Formula & Space group & System & Theory & Surface energy [J m⁻²] \\
\hline
Ba₂PdSe (11-20) & R-3m & film 4.6 angstroms in thickness & DFT-HSE06 & 0.45 \\